HSE06 predicts that orthorhombic Cu2LuMg in Amm2 has a density of electronic states g(E) within roughly 0.2 eV on either side of the Fermi level of 0.476 states/eV per atom, an average band velocity magnitude at E_F of 5.983 10⁵ m/s and a total energy with respect to the Fm-3m structure of 27.41 meV atom⁻¹.
r²SCAN gives CsLiInBi in R3m a hole conductivity effective mass (directional harmonic mean) of 0.318 m_e, a VRH shear modulus G of 10.17 GPa, a Young's modulus (Voigt–Reuss–Hill average) of 25.50 GPa, an elastic tensor component C11 of 33.34 GPa and an elastic tensor component C12 of 11.97 GPa.
r²SCAN gives orthorhombic Ni4Ti3Ge2Si2 in Immm ((001) in-plane biaxial strain of +1%) a distance from Si to its farthest first-shell neighbor of 2.308 Å and a perpendicular strain ε_⊥ along the (001) normal of -0.552 %.
PBEsol+SOC gives trigonal VMoTe4 in P-3m1 a density of electronic states g(E) within roughly 0.4 eV on either side of the Fermi level of 0.387 states/eV per atom, a highest spin moment of any atom of 0.908 Bohr magnetons and a largest orbital moment magnitude on any atom of 0.003 Bohr magnetons.